According to hybrid DFT (HSE06), pseudobrookite-type Sc2TiO5 has a calculated band gap of 4.9 eV. At the PBE0 level, HfSnO4 (space group P2/c) shows a calculated band gap of 6.0 eV. At the hybrid DFT (HSE06) level, rhombohedral Zn3ScAlO6 (space group No. 160) shows a calculated band gap of 3.9 eV. At the DD-RSH-CAM with spin-orbit coupling level, monoclinic CdZn2S3 (space group No. 9) shows a calculated band gap of 3.4 eV. According to r2SCAN+rVV10, 2H-LiNbSe2 has a calculated band gap of 0.7 eV. At the hybrid DFT (HSE06) level, rhombohedral ScIn3S6 (space group No. 146) shows a calculated band gap of 2.4 eV. At the HSE06+D3 level, monoclinic Mg2InPN4 (space group No. 7) shows a calculated band gap of 3.8 eV. According to DFT (PBEsol), orthorhombic Hf3BN2 (space group No. 63) has a calculated band gap of 0.0 eV. According to an optimally tuned hybrid, gamma-P3N5 (space group Imm2) has a calculated band gap of 4.7 eV. When P3N5 (amorphous) is measured, the optical gap is 5.1 eV (film, approximate value). According to hybrid DFT (HSE06), orthorhombic La3NS3 (space group No. 62) has a calculated band gap of 2.2 eV. At the r2SCAN+U level, monoclinic Mn(BF4)F (space group No. 15) shows a calculated band gap of 4.9 eV. According to DD-r2SCANH, NiSi3P4 (space group I-42m) has a calculated band gap of 0.7 eV. At the hybrid DFT (HSE06) level, tetragonal Rb3MnF7 (space group No. 127) shows a calculated band gap of 4.4 eV. According to hybrid DFT (HSE06), orthorhombic BaSrMgAs2 (space group No. 36) has a calculated band gap of 1.5 eV. According to hybrid DFT (HSE06), Ag2CdGeTe4 (space group I-4) has a calculated band gap of 0.8 eV. According to hybrid DFT (HSE06), tetragonal HfGe2O6 (space group No. 136) has a calculated band gap of 4.5 eV.